Computed values

At the r²SCAN level, GaAlSb2 (Pmm2) shows a formation energy of -0.25 eV per atom.
According to PBEsol, Zr2NbRh (P4/mmm) has a formation energy of -0.39 eV per atom.
According to LDA, Ge5S2Se2Te (R3m) has a formation energy of -0.22 eV per atom.
According to r²SCAN, C3GeSi6 (R3m) has a formation energy of 0.30 eV per atom.